Calculated properties

Calculations on anti-NiAs-type NNb (at p = 2.5 GPa) with GGA-PBEsol (remark: without LO-TO splitting) yield a highest optical phonon frequency at Γ of 669 1/cm.
Calculations on orthorhombic ordered WIn0.5Ga0.5O4 in Imm2 (at p = 6 GPa) with r²SCAN yield a lowest optical-branch frequency at the BZ center (negative for an imaginary mode) of 85.91 1/cm.
With TASK, we obtain for rhombohedral FeKLa2O6 in R-3 a net magnetization of 0.30 μB/atom.
Calculations on rhombohedral Hg2PbTe4Zn in R3m with vdW-DF3-opt1 yield a calculated band-gap energy of 0.26 eV.
Calculations on hexagonal C2InV3 in P63/mmc with GGA-PBEsol yield a bulk resistivity at room temperature of 24.8 μΩ-cm.
Calculations on trigonal CaCo2O6 in P-31m (uniaxially strained by +1.5% along [11-20]) with r2SCAN+rVV10 yield a spin polarization around the Fermi energy of -100 % and a largest local spin magnetic moment μ_spin of 1.097 μB.
With PET-OMat-S (machine-learned potential), we obtain for rhombohedral GaLuN5Sc3 in R3m an elastic stiffness constant C44 of 86.75 GPa, a Hill-averaged Poisson ratio of 0.270, a polycrystalline longitudinal sound velocity of 7.083 km/s, a polycrystalline transverse sound velocity of 3.979 km/s and a Debye temperature Θ_D from the average sound velocity of 583.0 K.
With DFT-LDA, we obtain for AuIn2 in Fm-3m (-0.8% uniaxial strain along [111]) a density of states N(E) averaged over approximately E_F ± 0.2 eV of 0.341 states/eV per atom and an average Fermi velocity of 11.62 10⁵ m/s.